Pb2HfTiO6 (R3m) by the Bethe-Salpeter equation (on r2SCAN's bands) => lowest singlet exciton binding energy from the Bethe–Salpeter equation 0.255 eV
wolframite-type gallium tantalate (P2/c, No. 13) by the Bethe-Salpeter equation (on r2SCAN's bands) => lowest singlet exciton binding energy from the Bethe–Salpeter equation 0.684 eV, energy of the first bright exciton relative to the lowest singlet exciton 150 meV, splitting between the lowest singlet and the first non-dark singlet 131 meV, total oscillator strength per unit volume of the lowest-energy bright exciton 0.15 per nm³, f_osc (first bright exciton, optimal polarization) 0.4 per nm³, energy of the lowest singlet exciton relative to the lowest triplet 138.6 meV
CsSO3F (Ima2) by the Bethe-Salpeter equation (on r2SCAN's bands) => lowest singlet exciton binding energy from the Bethe–Salpeter equation 2.220 eV, energy of the first bright exciton relative to the lowest singlet exciton 1599 meV, energy of the lowest singlet exciton relative to the lowest triplet 243.9 meV
sulvanite-type copper tantalum sulfide (P-43m, No. 215) by the Bethe-Salpeter equation (on r2SCAN's bands) => lowest singlet exciton binding energy from the Bethe–Salpeter equation 0.504 eV, energy of the first bright exciton relative to the lowest singlet exciton 184 meV, total oscillator strength per unit volume of the lowest-energy bright exciton 0.34 per nm³, f_osc (first bright exciton, optimal polarization) 0.3 per nm³, energy of the lowest singlet exciton relative to the lowest triplet 195.5 meV
Cs2KBiBr6 (I4/m) by the Bethe-Salpeter equation (on r2SCAN's bands) => lowest singlet exciton binding energy from the Bethe–Salpeter equation 1.140 eV, energy of the first bright exciton relative to the lowest singlet exciton 0.000 meV, total oscillator strength per unit volume of the lowest-energy bright exciton 0.38 per nm³, f_osc (first bright exciton, optimal polarization) 1.1 per nm³, energy of the lowest singlet exciton relative to the lowest triplet 709.2 meV
Ag2 Br6 Ti1 (R-3, No. 148), gap: HSE06 by the Bethe-Salpeter equation (on r2SCAN's bands) => lowest singlet exciton binding energy from the Bethe–Salpeter equation 0.585 eV, energy of the first bright exciton relative to the lowest singlet exciton 184 meV, splitting between the lowest singlet and the first non-dark singlet 184 meV, total oscillator strength per unit volume of the lowest-energy bright exciton 1.57 per nm³, f_osc (first bright exciton, optimal polarization) 2.4 per nm³, energy of the lowest singlet exciton relative to the lowest triplet 95.5 meV
CsPbBr3 (cesium lead bromide) (C2/m, No. 12) by the Bethe-Salpeter equation (on r2SCAN's bands) => lowest singlet exciton binding energy from the Bethe–Salpeter equation 0.569 eV, splitting between the lowest singlet and the first non-dark singlet 0.000 meV, energy of the lowest singlet exciton relative to the lowest triplet 371.9 meV [observed: CsPbBr3 (Pnma): exciton binding energy 37 meV]
B2 F7 Tl1 (R-3m, No. 166) by the Bethe-Salpeter equation (on r2SCAN's bands) => lowest singlet exciton binding energy from the Bethe–Salpeter equation 2.491 eV, energy of the first bright exciton relative to the lowest singlet exciton 0.000 meV, splitting between the lowest singlet and the first non-dark singlet 0.000 meV, total oscillator strength per unit volume of the lowest-energy bright exciton 5.23 per nm³, f_osc (first bright exciton, optimal polarization) 15.7 per nm³, energy of the lowest singlet exciton relative to the lowest triplet 2111.1 meV
LiBF4 (lithium tetrafluoroborate) (Cc, No. 9) by the Bethe-Salpeter equation (on r2SCAN's bands) => lowest singlet exciton binding energy from the Bethe–Salpeter equation 2.544 eV, energy of the first bright exciton relative to the lowest singlet exciton 840 meV, total oscillator strength per unit volume of the lowest-energy bright exciton 1.86 per nm³, f_osc (first bright exciton, optimal polarization) 5.6 per nm³, energy of the lowest singlet exciton relative to the lowest triplet 150.0 meV
Li1 Lu1 O8 W2 (P2/c, No. 13) by the Bethe-Salpeter equation (on r2SCAN's bands) => lowest singlet exciton binding energy from the Bethe–Salpeter equation 1.221 eV, energy of the first bright exciton relative to the lowest singlet exciton 0.000 meV, splitting between the lowest singlet and the first non-dark singlet 0.000 meV, total oscillator strength per unit volume of the lowest-energy bright exciton 0.12 per nm³, f_osc (first bright exciton, optimal polarization) 0.4 per nm³, energy of the lowest singlet exciton relative to the lowest triplet 344.7 meV
B2 Be2 O5 (P2_1, No. 4) by the Bethe-Salpeter equation (on r2SCAN's bands) => lowest singlet exciton binding energy from the Bethe–Salpeter equation 1.200 eV, energy of the first bright exciton relative to the lowest singlet exciton 0.000 meV, splitting between the lowest singlet and the first non-dark singlet 0.000 meV, total oscillator strength per unit volume of the lowest-energy bright exciton 0.18 per nm³, f_osc (first bright exciton, optimal polarization) 0.5 per nm³, energy of the lowest singlet exciton relative to the lowest triplet 232.5 meV
MgSiF6 (magnesium hexafluorosilicate) (R-3, No. 148) by the Bethe-Salpeter equation (on r2SCAN's bands) => lowest singlet exciton binding energy from the Bethe–Salpeter equation 1.986 eV, energy of the first bright exciton relative to the lowest singlet exciton 683 meV, total oscillator strength per unit volume of the lowest-energy bright exciton 0.32 per nm³, f_osc (first bright exciton, optimal polarization) 0.5 per nm³